DFT results

When As in Si(001) at +1% strain under Sb at Δμ = −0.47 eV is calculated with r2SCAN meta-GGA, the specific surface energy is 0.779 J m⁻², the critical Δμ for surface clearing is -1.10 eV, the absolute chemical potential offset from the nearest phase boundary is 0.62 eV and the E_seg is -1.12 eV.